DFT results

Within r2SCAN meta-GGA, wolframite-type scandium tantalate (+2.4% uniaxial strain along [010], other dimensions held) is found to have a calculated smallest direct gap of 4.553 eV.